With r2SCAN, we obtain for ScGaO (Pc) a D_calc of 5.06 g/cm3, a ΔE vs. competing phases of 79 meV/atom, an atomization energy per atom of 5.53 eV/atom and an electronic DOS g(EF) of 0.14 per eV per atom.
Calculations on TaSiN2H (P3m1) with r²SCAN+rVV10 yield a D_calc of 7.41 g/cm3, a ΔE vs. competing phases of 215 meV/atom and an atomization energy per atom of 5.87 eV/atom.
Calculations on ordered Hg0.5Zn0.5I (I-4m2) with r2SCAN yield a D_calc of 5.68 g/cm3, a ΔE vs. competing phases of 63 meV/atom and an atomization energy per atom of 1.58 eV/atom.
Calculations on PtSnS2 (C2/c) with r²SCAN+rVV10 yield a D_calc of 7.47 g/cm3, a ΔE vs. competing phases of 92 meV/atom and an atomization energy per atom of 4.44 eV/atom.
With r²SCAN+rVV10, we obtain for NaLaAu2As2 (Pnnm) a D_calc of 8.61 g/cm3, a ΔE vs. competing phases of 8 meV/atom, an atomization energy per atom of 4.03 eV/atom and an electronic DOS g(EF) of 0.05 per eV per atom.
Calculations on AgCo2O4 (Pbcm) with r²SCAN+U yield a D_calc of 5.74 g/cm3 and a ΔE vs. competing phases of 77 meV/atom.
Calculations on CsFeSiO4 (F-43m) with r²SCAN+U yield a D_calc of 3.60 g/cm3.
Calculations on BaHf5Sn3 (Pbcm) with r2SCAN yield a D_calc of 9.17 g/cm3, a ΔE vs. competing phases of 109 meV/atom, an atomization energy per atom of 5.19 eV/atom and an electronic DOS g(EF) of 0.52 per eV per atom.
Calculations on Sc3Se4 (I4_132) with r²SCAN+rVV10 yield a D_calc of 4.71 g/cm3, an atomization energy per atom of 5.30 eV/atom and an electronic DOS g(EF) of 0.399 per eV per atom.
With r²SCAN+rVV10, we obtain for Mo3O8 (Cmmm) a D_calc of 4.74 g/cm3, an atomization energy per atom of 5.81 eV/atom and an electronic DOS g(EF) of 0.239 per eV per atom.
Calculations on distrontium copper trioxide (Sr2CuO3) (Immm) with r2SCAN yield a D_calc of 5.48 g/cm3, a ΔE vs. competing phases of -32 meV/atom and an atomization energy per atom of 4.99 eV/atom.
With r²SCAN+rVV10, we obtain for 2M-tungsten(IV) sulfide (C2/m) (no spin) a D_calc of 7.49 g/cm3, an atomization energy per atom of 5.59 eV/atom and an electronic DOS g(EF) of 0.318 per eV per atom. Experiment gives WS2 (P63/mmc) a density of 7.6 g/cm³ and a cohesive energy of 5.71 eV per atom (heats of formation).
Calculations on CaMnO2 (Amm2) with r2SCAN yield a D_calc of 4.29 g/cm3 and an atomization energy per atom of 5.25 eV/atom.
With r²SCAN+rVV10, we obtain for Th2HfZr3Se6S6 (P-1) a D_calc of 6.17 g/cm3, a ΔE vs. competing phases of 114 meV/atom and an atomization energy per atom of 5.74 eV/atom.
With PBEsol, we obtain for TiMoC2 (P6_3/mmc) a D_calc of 7.04 g/cm3 and an electronic DOS g(EF) of 0.09 per eV per atom.
With r2SCAN, we obtain for Zr3Mo2Co2Si2 (P2_1/m) a D_calc of 7.51 g/cm3, a ΔE vs. competing phases of 161 meV/atom, an atomization energy per atom of 5.67 eV/atom and an electronic DOS g(EF) of 0.70 per eV per atom.